formula  symmetry  system  theory  remark  change in the relaxed work of separation per In atom (its segregation energy from the crystal to the new surface, negative if it embrittles) [eV]  relative change in the relaxed work of separation (from the pure crystal's) [%]
Cu  Fm-3m  (100) cleavage through a layer of substitutional In on Cu sites, In areal density 3.92 nm⁻², i.e. 1 per 4 in-plane primitive cells, uncharged cell, interlayer spacing 1.79 Å at the cut  r2SCAN meta-GGA  this method missed its lab check  -1.25  -22.5